Computed values

Within hybrid DFT (HSE06), AgSnAs (P4₂/mmc) (at the lattice parameters of AgPbAs) is found to have a calculated bandgap energy of 0.0 eV.